crystal & space group & method & magnetic moment [μB/atom] \\
\hline
V4GaAlN2 & P-6m2 & r2SCAN meta-GGA & 0.00 \\
Zr2CoH5 (zirconium cobalt hydride) & P4/ncc & r2SCAN meta-GGA & 0.16 \\
V6GaAs (vanadium gallium arsenide) & Pm-3 & r2SCAN meta-GGA & 0.14 \\
PaS2 (protactinium sulfide) & P-62m & r2SCAN meta-GGA & 0.00 \\
Sc3Te (scandium telluride) & P2_1/m & r2SCAN meta-GGA & 0.00 \\
FeNiPt2 & P4/mmm & r2SCAN meta-GGA & 1.29 \\
K3NaPu2O6 (potassium sodium plutonium oxide) & C2/m & r2SCAN meta-GGA & 0.67 \\
K3PaPu2S6 (potassium protactinium plutonium sulfide) & C2/m & r2SCAN+rVV10 & 1.00 \\
ZrV2P (zirconium vanadium phosphide) & Cmcm & r2SCAN meta-GGA & 0.00 \\
Y-Fe-Co compound YFeCo2 & R-3m & r2SCAN meta-GGA & 1.21 \\
Cr-Ru-Ga compound CrRu6Ga5 & Cmmm & r2SCAN meta-GGA & 0.09 \\
FeRhO4 (iron rhodium oxide) & P2_1/c & r2SCAN+U & 0.50 \\
Nb-V-W compound Nb14VW & P4/mmm & r2SCAN meta-GGA & 0.00 \\
Fe-Co compound Fe3Co5 & Im-3m & r2SCAN meta-GGA & 2.28 \\
LiSrTiF6 (lithium strontium titanium fluoride) & Cc & r2SCAN+U & 0.11 \\
MgZn2Mn3O8 & P1 & r2SCAN+U & 0.00 \\
Yb-Ir compound Yb5Ir3 & P4/ncc & r2SCAN meta-GGA & 0.00 \\
Rh-Cu compound Rh2Cu & C2/m & r2SCAN meta-GGA & 0.30 \\
K2InNpBr6 & P21/c & r2SCAN+U & 0.40 \\
V-Ni-Ir compound VNi4Ir & Cmcm & r2SCAN meta-GGA & 0.14 \\
Fe-Pt-Ga compound FePt9Ga2 & P4/mmm & r2SCAN meta-GGA & 0.00 \\
AgMgF6 & P-31c & r2SCAN meta-GGA & 0.00 \\
Mn1 O8 S2 Sr1 & R-3 & r2SCAN+U & 0.42 \\
La2FeGe4 (lanthanum iron germanide) & Amm2 & r2SCAN meta-GGA & 0.00 \\